crystal; space group; case; functional; remark; result
ScCoPdAl; F-43m; neutral Co vacancy, 32-atom cell; r2SCAN meta-GGA; -; "N(E) within ~0.4 eV of EF 0.366 states/eV per atom; spin polarisation in the vicinity of the Fermi level 33.00 %; total spin magnetic moment of the cell 6.062 Bohr magnetons; largest atomic spin magnetic moment 1.413 Bohr magnetons"
orthorhombic GaTaO4 (gallium orthotantalate); Pbcn; (010) slab, 17.4 Å slab; HISS; -; calculated Eg (direct) 5.551 eV
trigonal Th2N2S (11-20) surface; P-3m1; 15.9 Å slab; r2SCAN+SOC; -; valence band maximum below the vacuum level 3.67 eV
orthorhombic nickel silicide (Ni5Si); Cmmm; (010) slab, 15.3 Å slab; DFT (PBEsol); -; surface formation energy 2.64 J m-2
orthorhombic Rh2Ni3 intermetallic; Immm; -; HSE12s; -; "N(E) within ~0.2 eV of EF 0.362 states/eV per atom; spin polarisation in the vicinity of the Fermi level -41.48 %; largest atomic spin magnetic moment 1.283 Bohr magnetons"
monoclinic NbPd intermetallic; C2/m; (100) slab, 4.5 Å slab; PET-MAD-S 1.6 (machine-learned potential); -; surface formation energy 2.12 J m-2
hexagonal Mg3Ir2PdIn3 intermetallic; P-62m; (10-10) slab, 6.6 Å slab; r2SCAN meta-GGA; -; surface formation energy 1.35 J m-2
triclinic sodium copper zirconium fluoride (NaCuZr2F11); P-1; -; DFT (PBEsol); -; "calculated maximum gap around the Fermi energy 3.502 eV; calculated HOMO-LUMO gap 0.745 eV"
tetragonal Ca3AgIn2 intermetallic; P4/mmm; (110) slab, 10.5 Å slab; HSE06 hybrid DFT; -; E_vac − EF 3.03 eV
cubic Sc2RuCo intermetallic; Fm-3m; (110) slab, 6.6 Å slab; AM05; -; E_vac − EF 3.61 eV
Cu2Al; P-3m1; (11-20) surface, 8.2 Å film; PBEsol+D3(BJ); doubtful; N(E) within ~0.2 eV of EF 0.393 states/eV per atom
orthorhombic platinum boride (Pt3B); P2221; N substitutional on B (N_B), substituted fraction x = 1/8; BEEF-vdW; -; N(E) within ~0.4 eV of EF 0.474 states/eV per atom
monoclinic lead tin mercury telluride (PbSn2HgTe4); P2/m; -; r2SCAN meta-GGA; -; "a-axis length 7.791 Å; unit-cell edge length b 4.469 Å; unit cell dimension c 7.818 Å"
tetragonal Ba2AuIn3Al4 intermetallic; P-4m2; neutral In on the Al site (In_Al) (site 2 of 3), cell size N_atoms = 30; r2SCAN meta-GGA; -; "average displacement of first-nearest-neighbor atoms away from the defect site 0.088 Å; maximum atomic displacement in the host lattice 0.093 Å"
tetragonal MnCo3 intermetallic; I4/mmm; -; DFT (PBEsol); doubtful; volume 10.3 Å3/atom
Au5Ag intermetallic; -; slab cut parallel to the (10-10) plane, approximately 9 Å in thickness, {11-20}-oriented in the parent hexagonal frame, copper in place of the outermost gold; r2SCAN meta-GGA; -; E_vac − EF 4.41 eV
orthorhombic strontium yttrium telluride (SrY2Te4); Cmcm; Bi substitutional on Te (Bi_Te) (next to 4 Y), substituted fraction x = 1/16; DFT (PBEsol); doubtful; "total spin magnetic moment of the cell 0.327 Bohr magnetons; largest atomic spin magnetic moment 0.070 Bohr magnetons"
cubic HfIrCoIn intermetallic; F-43m; (110) slab, 6.7 Å slab; PBEsol+SOC; -; calculated band-gap energy 0.00 eV
trigonal AlBN2; P3m1; -; DFT-LDA; -; calculated band-gap energy 4.05 eV
Na3ScF6; P21/c; (001) surface, 4.1 Å film; r2SCAN+D3(BJ); -; surface formation energy 0.64 J m-2
orthorhombic hafnium nickel bismuth antimonide (Hf4Ni4BiSb3); Fmm2; -; N12; doubtful: it includes the strain energy of another functional's geometry; mixing energy relative to HfNiBi and HfNiSb in the Pmma structure -2.030 meV/atom
tetragonal CaFeSn3 intermetallic; I4mm; (100) slab, 9.4 Å slab; HSE06 hybrid DFT; doubtful: the cells may differ in a second way, such as a distortion that only some of them made, so their differences needn't come from the stated change; E_vac − EF 3.95 eV
half-Heusler MnNiSb; -; neutral Sb vacancy (V_Sb), 24-atom cell, μi = μi(pure element); AM05; doubtful: it includes the strain energy of another functional's geometry; formation energy 4.38 eV
orthorhombic TiTaAl4 intermetallic; Cmcm; -; r2SCAN meta-GGA; -; "a-axis length 3.907 Å; unit-cell edge length b 12.17 Å; unit cell dimension c 7.970 Å"